Calculated properties

We ran HSE06 on the Ag(In) defect in chalcopyrite silver indium sulfide and found that its transition level above valence band (+1/0) is 0.44 eV, its transition level below conduction band (+1/0) is 1.09 eV, its transition level above valence band (0/-1) is 0.45 eV, its transition level below conduction band (0/-1) is 1.07 eV, its transition level above valence band (-1/-2) is 0.98 eV and its transition level below conduction band (-1/-2) is 0.54 eV.
When the V(Be) defect in clinobarylite (BaBe2Si2O7) is calculated with r2SCAN with HSE06 band edges (remark: further charges may be stable), the transition level above valence band (-1/-2) is 2.25 eV and the transition level below conduction band (-1/-2) is 5.38 eV.
We ran r²SCAN on the Si(Ge)-Si(Ge) complex in diamond-cubic germanium and found that its lowest energy found relative to the nearest pair (charge 0, 4.01 Å apart) is 0.01 eV, its lowest energy found relative to the nearest pair (charge 0, 4.71 Å apart) is 0.00 eV and its lowest energy found relative to the nearest pair (charge 0, 5.68 Å apart) is 0.00 eV.
When the (20-1) surface of CrRh2Te4 (C2/m) (ending in Te over Rh) is calculated with r²SCAN, the tensile surface stress averaged over directions is 0.9 N/m.
We ran r2SCAN with HSE06 band edges on ScAlTeO6 (P-31c) (remark: only lower bounds) and found that its p type limit above valence band is 1.55 eV and its n type limit below conduction band is 1.39 eV.
When the Fe(Sn) defect in magnesium tin oxide (MgSn2O5) (Cmcm) (under the most favorable growth conditions for the defect) is calculated with r2SCAN with HSE06 band edges (remark: further charges may be stable), the formation energy with Fermi level at valence band top (charge +1) is -0.19 eV, the formation energy with Fermi level at valence band top (charge 0) is 1.16 eV and the formation energy with Fermi level at valence band top (charge -1) is 3.28 eV.
When the V(Hf)-F(O) complex in hafnon (hafnium silicate) is calculated with HSE06 (remark: v_Hf(-4) may not be converged), the binding energy (positive if they attract) (F_O(+1) + v_Hf(-4) → F_O–v_Hf(-3)) is 2.50 eV.
We ran r²SCAN on the V(Ga)-Mg(Ga) complex in wurtzite gallium nitride (P63mc) (remark: Mg_Ga–v_Ga(+2) can rearrange into a lower defect; the host may rearrange around Mg_Ga–v_Ga(+2); the host may rearrange around Mg_Ga–v_Ga(+1); Mg_Ga–v_Ga can rearrange into a lower defect) and found that its transition level above valence band (+2/+1) is -0.07 eV.
We ran r²SCAN on Ti4C3N (R-3m) and found that its volume is 10.0 Å³ per atom.
When a random substitutional alloy of Pt0.75Pd0.25S (P42/m) is calculated with r²SCAN, the mean nearest neighbour distances (Pt–S) is 2.34 Å and the mean nearest neighbour distances (Pd–S) is 2.35 Å.
When the (111) surface of TaRuPd2 (P4/mmm) (ending in TaRuPd2 over TaRuPd2) is calculated with r²SCAN, the work function is 4.96 eV.
We ran r²SCAN on a dilute Rh solute in ZrTi3N4 (Pm-3m) (remark: it replaces N; with a chemical potential of -2.92 eV for the replaced atom) and found that its heat of solution from its element is 1.84 eV.
When the La(i) defect in lanthanum indium oxide (La3InO6) (Cmc21) is calculated with r2SCAN with HSE06 band edges (remark: further charges may be stable), the transition level above valence band (+3/+1) is 2.92 eV and the transition level below conduction band (+3/+1) is 1.36 eV.
Experiment gives LaAlO3 (R-3c) a density of 6.532 g/cm³ (perovskite, from unit-cell volume). We ran r²SCAN on rhombohedral LaAlO3 (R-3c) and found that its energy above hull is 0.0 meV/atom, its cohesive energy is 6.83 eV/atom and its density is 6.51 g/cm³.
We ran r²SCAN on the (110) surface of TbMgCo4 (F-43m) (ending in half a plane of Co over TbMgCo2) and found that its outer atoms move out from slab middle (Co) is -0.25 Å.
When a random substitutional alloy of ScGe0.233Si0.767 (Cmcm) is calculated with r²SCAN, the formation energy is -0.87 eV per atom.
When a (11-1) slab of quadruple perovskite BiMn7O12 (Cm) (2 O termination above Mn4O2) is calculated with r²SCAN, the work function is 5.39 eV.
When a (001) slab of ThCr2Si2-type SrCo2P2 (I4/mmm) (half a layer of Sr termination above P) is calculated with r²SCAN, the surface energy is 0.92 J/m².
When a (001) slab of CaFe3O(PO4)3 (P21/m) (O termination above O and P, from the bulk band edges) is calculated with HSE06, the ionization potential is 9.20 eV.
When the H(i) defect in ordered AgGaSe1.5S0.5 (C2) is calculated with HSE06, the transition level above valence band (+1/-1) is 1.51 eV and the transition level below conduction band (+1/-1) is 0.14 eV.
When a (100) slab of Ba-Sr-Sn compound BaSrSn (Pnma) (Ba termination above Sr) is calculated with r²SCAN, the outer atoms move out from slab middle (Ba) is -0.32 Å.
When a (10-11) slab of SrSc3(BO3)4 (R32) (O termination above O and B) is calculated with r²SCAN, the work function is 6.23 eV.
We ran r2SCAN with HSE06 band edges on the Eu(Ba) defect in BaNbSbO6 (P-31c) and found that its transition level above valence band (+1/0) is 2.53 eV and its transition level below conduction band (+1/0) is 1.68 eV.
We ran r²SCAN on the (10-11) surface of SrAg2Al3 (P6/mmm) (ending in half a plane of Ag over Al and, on the other side, ending in half a plane of Ag over SrAl2) and found that its mean surface energy is 1.14 J/m² and its mean tensile surface stress averaged over directions is 0.9 N/m.